compound & symmetry & system & functional & calculated band gap [eV] & measured \\
\hline
AlLi & P-6m2 & at the lattice parameters of AlZn & DFT-PBEsol & 0.00 & unstrained AlLi (NaTl type, Fd-3m): band gap 0 eV (metallic, no gap) \\